Simulation summary

hexagonal yttrium nickel phosphide (YNiP) (P63/mmc); DFT-PBE; density ρ: 5.81 g/cm³; decomposition energy (negative if stable): -93 meV per atom; cohesive energy per atom: 5.39 eV/atom; DOS at E_F: 0.50 per eV per atom
cubic iron arsenide (Fe3As) (Fm-3m); DFT (r2SCAN); density ρ: 8.33 g/cm³; decomposition energy (negative if stable): 129 meV per atom; cohesive energy per atom: 4.15 eV/atom; DOS at E_F: 0.66 per eV per atom
cubic double perovskite Cs2AgFeBr6; r²SCAN+U; density ρ: 4.76 g/cm³; decomposition energy (negative if stable): 9 meV per atom
monoclinic Y8As3I8 (P2/m); r²SCAN+rVV10; density ρ: 5.22 g/cm³; cohesive energy per atom: 4.49 eV/atom; DOS at E_F: 0.194 per eV per atom
orthorhombic cesium sodium copper sulfide (CsNaCu6S4) (Cmcm); DFT (r2SCAN); density ρ: 5.11 g/cm³; cohesive energy per atom: 3.62 eV/atom
cubic Mg7Ag intermetallic (Im-3m); DFT-PBE; density ρ: 2.68 g/cm³; decomposition energy (negative if stable): 58 meV per atom; cohesive energy per atom: 1.65 eV/atom; DOS at E_F: 0.40 per eV per atom
triclinic HgSi3Te6 (P-1), no spin; DFT-PBE; density ρ: 2.88 g/cm³; cohesive energy per atom: 2.88 eV/atom
RbVWBr6 (P-6m2); r²SCAN+U+rVV10; density ρ: 4.39 g/cm³; decomposition energy (negative if stable): 35 meV per atom
rhombohedral ferric oxide (Fe2O3) (R3m); r²SCAN+U; density ρ: 4.95 g/cm³; decomposition energy (negative if stable): 110 meV per atom [measured: Fe2O3 (R-3c): density = 5.3 g/cm³ (native mineral)]
tetragonal SrS·2H2O (P4mm); r²SCAN+rVV10; density ρ: 2.89 g/cm³; decomposition energy (negative if stable): 12 meV per atom; cohesive energy per atom: 3.92 eV/atom
orthorhombic silver platinum oxide (AgPt3O6) (Cmmm); DFT (r2SCAN); density ρ: 11.20 g/cm³; DOS at E_F: 0.226 per eV per atom
cubic lithium rhodium antimonide (Li2RhSb) (F-43m); DFT (r2SCAN); density ρ: 6.56 g/cm³; decomposition energy (negative if stable): 80 meV per atom; cohesive energy per atom: 3.38 eV/atom; DOS at E_F: 0.44 per eV per atom
tetragonal Ta2Co intermetallic (I4/mcm); DFT-PBE; density ρ: 14.96 g/cm³; decomposition energy (negative if stable): -67 meV per atom; cohesive energy per atom: 7.35 eV/atom; DOS at E_F: 0.82 per eV per atom
tetragonal Cu2FeGeTe4 (I-42m); DFT (r2SCAN); density ρ: 5.89 g/cm³; decomposition energy (negative if stable): 26 meV per atom; cohesive energy per atom: 3.28 eV/atom; DOS at E_F: 0.03 per eV per atom
tetragonal VFeCoBe intermetallic (P42/mmc); DFT (r2SCAN); density ρ: 7.20 g/cm³; cohesive energy per atom: 4.64 eV/atom; DOS at E_F: 0.205 per eV per atom
hexagonal UNi2 intermetallic (P6/mmm); DFT (r2SCAN); density ρ: 13.40 g/cm³; cohesive energy per atom: 5.05 eV/atom; DOS at E_F: 0.553 per eV per atom [measured: UNi2 (C14, P63/mmc): density = 13.46 g/cm³]
monoclinic niobium selenide (Nb9Se) (C2/m), no spin; DFT (r2SCAN); density ρ: 8.33 g/cm³; cohesive energy per atom: 6.19 eV/atom; DOS at E_F: 1.07 per eV per atom
AuZn (P63/mmc); DFT-PBE; density ρ: 11.66 g/cm³; decomposition energy (negative if stable): 140 meV per atom; cohesive energy per atom: 2.16 eV/atom; DOS at E_F: 0.29 per eV per atom
Y3FeAl3Ge2 (P-62m); DFT (r2SCAN); density ρ: 5.19 g/cm³; decomposition energy (negative if stable): -8 meV per atom; cohesive energy per atom: 4.66 eV/atom; DOS at E_F: 0.09 per eV per atom
CsAgBr2 (P3221); r²SCAN+rVV10; density ρ: 4.34 g/cm³; cohesive energy per atom: 2.93 eV/atom
KBa2Cu3As3 (P-62m); r²SCAN+rVV10; density ρ: 5.53 g/cm³; decomposition energy (negative if stable): 9 meV per atom; cohesive energy per atom: 3.73 eV/atom; DOS at E_F: 0.20 per eV per atom
trigonal thallium gallium fluoride (Tl3GaF6) (P-31c); DFT-PBE; density ρ: 6.18 g/cm³; cohesive energy per atom: 3.72 eV/atom
orthorhombic thallium silver selenide (TlAgSe) (Pnma); DFT (r2SCAN); density ρ: 8.74 g/cm³; decomposition energy (negative if stable): -12 meV per atom; cohesive energy per atom: 2.81 eV/atom [measured: density = 8.93 g/cm³ (TiNiSi type, X-ray diffraction)]
PaSiO4 (I41/amd); DFT (r2SCAN); density ρ: 6.88 g/cm³; decomposition energy (negative if stable): 21 meV per atom; cohesive energy per atom: 7.10 eV/atom
tetragonal yttrium ruthenium palladium silicide (Y2RuPd3Si4) (P-4m2); DFT (r2SCAN); density ρ: 7.06 g/cm³; decomposition energy (negative if stable): 5 meV per atom; cohesive energy per atom: 5.52 eV/atom; DOS at E_F: 0.37 per eV per atom
tetragonal lutetium oxychloride (LuOCl) (P4/nmm); rev-vdW-DF2; density ρ: 7.84 g/cm³; decomposition energy (negative if stable): 54 meV per atom
rhombohedral nickel manganese rhodium oxide (NiMnRh2O6) (R3); r²SCAN+U; density ρ: 6.85 g/cm³; decomposition energy (negative if stable): 6 meV per atom
hexagonal Lu3Rh2In4 intermetallic (P-6); DFT-PBE; density ρ: 9.99 g/cm³; decomposition energy (negative if stable): -32 meV per atom; cohesive energy per atom: 4.32 eV/atom; DOS at E_F: 0.58 per eV per atom
cubic thallium gold chloride (TlAuCl2) (Pa-3); DFT (r2SCAN); density ρ: 6.35 g/cm³; cohesive energy per atom: 2.79 eV/atom
YTaOs4 (F-43m); DFT-PBE; density ρ: 16.72 g/cm³; decomposition energy (negative if stable): 173 meV per atom; cohesive energy per atom: 7.73 eV/atom; DOS at E_F: 0.73 per eV per atom
double perovskite Sr2CrRuO6 (Fm-3m); r²SCAN+U; density ρ: 5.98 g/cm³; decomposition energy (negative if stable): -67 meV per atom
monoclinic (CNCl)2(CO2) (C2/m); r²SCAN+D4; density ρ: 1.68 g/cm³; decomposition energy (negative if stable): 310 meV per atom